First-principles data

r²SCAN+SOC gives a (001)-oriented Mg₂LaY₂ surface (space group Cmcm) (8.2 Å thin film) a density of states within about 0.2 eV of the Fermi energy of 1.268 states/eV per atom.
r²SCAN+D3(BJ)-ATM predicts that YSc₂GaN (space group P4/mmm) has a density of states within about 0.4 eV of the Fermi energy of 0.434 states/eV per atom.
r²SCAN+D3(BJ)-ATM predicts that a S(I) center (site 1 of 3) in CsBe₂I₅ (space group C2) (1 out of 20) has a net spin magnetisation per cell of 1 μB and a maximum spin magnetic moment on a single atom of 0.422 μB.
AM05 gives a Ti(Mo) center in MoCoNi₂Si₅ (space group I4̄m2) (1 out of 5) a density of states within about 0.4 eV of the Fermi energy of 0.423 states/eV per atom.
PET-OMAD-S (machine-learned potential) gives the (101) surface of V5Mo4Rh (space group P4/mmm) (5.9 Å film) a surface energy of 3.15 J/m2.
HSE06 gives KAuC2 (space group P42/mmc) an electron effective mass m* of 0.33 m₀.
LDA predicts that CoAsTe (space group P2₁3) has a hole effective mass (harmonic mean over directions) of 0.333 m₀.
MS1 gives a neutral Ni-on-Ti antisite in BaTiNiAs2 (space group I-4m2) (25-atom cell) (remark: doubtful: the moment doesn't fit the electron count, so bands are partly filled on this k-mesh) a computed gap between the highest occupied and lowest unoccupied levels of 0.000 eV.
HSE06 predicts that ordered In₀.₇₅Al₀.₂₅Sb₀.₂₅As₀.₇₅ (space group Amm2) has a computed energy gap of 0.43 eV.
PET-OMat-S (machine-learned potential) gives Y₂ZrAs₃ (space group I4/mmm) a bulk modulus of 86 GPa.
rVV10 predicts that a Va(S)⁰ center (site 1 of 3) in NbW₃S₃Se₅ (space group P3m1) (periodic cell with 36 atoms) has a density of states within about 0.4 eV of the Fermi energy of 0.333 states/eV per atom.
HSE06 gives a (110)-oriented Sc₄AuGa₃ surface (space group P4/mmm) (9.4 Å thin film) (remark: doubtful: it includes the strain energy of another functional's geometry) a surface energy of 1.20 J/m2.
HSE06 gives Hf₂V₃Rh (space group R3̄m) (remark: doubtful: the average over energy may be far from the value at the Fermi level itself, and can even change the other way) a density of states within about 0.4 eV of the Fermi energy of 0.476 states/eV per atom.
MS1 predicts that the (100) surface of RbNaZnS2 (space group C2/c) (10.1 Å film) (remark: doubtful: it includes the strain energy of another functional's geometry) has a surface energy of 0.52 J/m2.
r²SCAN+D3(BJ) gives an Al(Zn) center (3-fold site) in MgZn₂WO₆ (space group R3) (1 out of 8) a substitution energy E_sub of -2.64 eV.
PBEsol gives a Va(As)⁰ center in La₆Sb₃As₂Te (space group C2/m) (36-atom host supercell, chemical potentials taken from the elemental phases) a formation energy of 3.71 eV.
LDA gives a (001) film of Au5Cu4 (about 7 Å thick, with Li for the outermost Au) (remark: doubtful) a density of states within about 0.2 eV of the Fermi energy of 0.285 states/eV per atom.
PET-MAD-S 1.6 (machine-learned potential) predicts that a neutral P-on-Sb antisite (site 1 of 3) in Ga8PAs4Sb3 (space group Cm) (32-atom cell, from the pure elements) has a formation energy of -0.45 eV.
r2SCAN gives CrPt7 (space group Fm-3m) a formation energy per atom of -0.17 eV atom⁻¹.
r²SCAN+SOC predicts that fluorite-type PtSn₂ has a density of states within about 0.4 eV of the Fermi energy of 0.320 states/eV per atom.
r2SCAN predicts that a Cu(Pd) center (site 3 of 5) in MnPd₁₄Au (space group P4/mmm) (1 out of 28) (remark: doubtful) has a net spin magnetisation per cell of 16.75 μB.
PET-MAD-S 1.6 (machine-learned potential) predicts that Hf₄TiN₄ (space group I4/m) (remark: without LO-TO splitting) has a highest-frequency Γ mode without LO–TO splitting of 568 cm^-1.
PBEsol gives SrGa₆ (space group P4/mmm) a density of states within about 0.4 eV of the Fermi energy of 0.299 states/eV per atom.
HSEsol predicts that a Ru(Al)⁰ center (next to 2 Co, 4 Rh and 2 Ru) in Ru₂Rh₃CoAl₆ (space group I4/mmm) (periodic cell with 24 atoms) (remark: doubtful) has a net spin magnetisation per cell of 4.344 μB.